Simulation summary

r2SCAN+rVV10 run on restructured, hydroxylated h-La2O3(0001) surface bearing OH, after OH-to-Cl exchange at 7.5 sites per nm², A = 1.20 nm² per surface cell (remark: a rebuilt layer, which a real surface needn't reach; from a provisional projection) finished: pre-modification mean ICOHP of the back bonds to O that survive, at surface La that becomes bonded to 3 added Cl = -3.31 eV, final-state average ICOHP of the unbroken back bonds to O of surface La atoms having 3 added Cl neighbours = -3.19 eV
r2SCAN+rVV10 run on initially bare α-quartz SiO2(0001), closed by siloxane bridges, after adsorbing 2.8 HBr per nm², 1.44 nm² cell (remark: a rebuilt layer, which a real surface needn't reach; from a provisional projection) finished: pre-modification mean ICOHP of the back bonds to O that survive, at surface Si that becomes bonded to 1 added Br = -9.12 eV, final-state average ICOHP of the unbroken back bonds to O of surface Si atoms having 1 added Br neighbours = -8.77 eV